| formula | space group | case | functional | theoretical bandgap energy [eV] |
|---|---|---|---|---|
| B2 LiMg | - | 6 GPa | revPBE | 0.00 |
| ordered SnS0.5Se0.5 | Pmn2_1 | - | PBEsol | 0.44 |